Simulation summary

an O vacancy with added H near the interface of amorphous SiO2 on amorphous InGaZnO4 (model 2), 0.5 Å into the amorphous InGaZnO4 from interface 2 by r2SCAN (remark: one site in one model; shallow levels aren't counted; the passivant doesn't stay bonded at the defect; includes a wider rearrangement of the stack) -> energetically favored charge state with the Fermi level at the top of the valence band of amorphous InGaZnO4 3 e, defect charge state with the Fermi level at the conduction band edge of amorphous InGaZnO4 1 e